Calculations on a surface Rh atom (bonded to 9 Rh, and to Al of the adsorbate; level with the adsorbate-free surface's top heavy atom) beside intact adsorbed AlMe3 on bare Rh(111) surface (at a coverage of 1.01/nm²) with r2SCAN on r2SCAN+rVV10 geometries yield a Bader charge of Rh (ground state) of -0.41 e and a Bader charge of Rh (with the core hole, counting its charge) of -0.45 e.